Simulation summary

Q: What does r²SCAN give for VCoGe (vanadium cobalt germanide) (F-43m)?
A: The volume is 13.6 Å³ per atom.

Task: estimate the LAK result for HfZrGeP (R3m).
Answer: energy of formation -0.91 eV per atom

Task: estimate the PBEsol+DMFT result for Nb2GaC (R3m).
Answer: largest lasting moment of a d shell in the paramagnet 0.089 μB, largest instantaneous moment of a d shell 1.694 μB and mass enhancement of the quasiparticles 1.079

Task: estimate the r²SCAN result for Zn$_{2}$AsN$_{3}$ (Cmc2$_{1}$).
Answer: energy of formation -0.10 eV per atom

Q: What does r²SCAN+SOC give for BaPdInGa (R3m)?
A: The volume is 27.0 Å³ per atom.

Q: What does PET-OMAD-S (machine-learned potential) give for Cd$_{2}$Mg$_{4}$S$_{5}$Se (R3m)?
A: The shear modulus (Hill average) is 15.79 GPa, the Young's modulus (Hill average) is 43.24 GPa, the elastic constant C11 is 78.23 GPa, the elastic constant C12 is 47.89 GPa, the elastic constant C13 is 39.67 GPa and the elastic constant C33 is 84.63 GPa.

Q: What does EAM (force field) give for the Ti-Pt compound Ti$_{5}$Pt$_{3}$ (P-4m2)?
A: The lowest optical phonon at the zone centre (negative if imaginary) is 60.20 cm⁻¹.

Task: estimate the BLYP result for Mg$_{2}$NF (R-3m).
Answer: calculated smallest direct gap 0.652 eV

Task: estimate the r²SCAN result for BeZn$_{2}$Te$_{3}$ (beryllium zinc telluride) (P3m1).
Answer: volume 26.6 Å³ per atom

Task: estimate the GGA-PBEsol result for Al6P3As2Sb (P3m1).
Answer: energy of formation -0.41 eV per atom

Q: What does PET-OMat-S (machine-learned potential) give for the Ta-Nb-Ru-Cu compound Ta$_{2}$NbRu$_{2}$Cu (P4mm) (remark: doubtful: it relaxed to a cell whose proportions differ from the given one's by over 8%)?
A: The lowest optical phonon at the zone centre (negative if imaginary) is 77.62 cm⁻¹.

Q: What does SevenNet-0 (machine-learned potential) give for the Ir-Ni-Cu compound IrNiCu (I4mm) (in the CoNiCu lattice)?
A: The lowest optical phonon at the zone centre (negative if imaginary) is 130.9 cm⁻¹.

As measured, NaNbO3 (Pbcm) has a formation enthalpy of -1315.9 kJ/mol (298 K).
Q: What does GGA-PBEsol give for NaNbO3 (P4mm)?
A: The energy of formation is -2.59 eV per atom.

Task: estimate the PET-OMAD-S (machine-learned potential) result for CaLiSb (I4/mmm).
Answer: volume 25.2 Å³ per atom

Q: What does r²SCAN give for CdHgSTe (Pmm2) (+1.6% (001) biaxial strain) (remark: doubtful: the gap is so narrow that the bands may be crossed or inverted)?
A: The calculated band gap is 0.12 eV.

Q: What does PET-OMat-S (machine-learned potential) give for HfZr3Ni2 (P4mm)?
A: The shear modulus (Hill average) is 36.80 GPa, the Young's modulus (Hill average) is 99.89 GPa, the elastic constant C11 is 181.7 GPa, the elastic constant C12 is 80.13 GPa, the elastic constant C13 is 98.88 GPa and the elastic constant C33 is 135.3 GPa.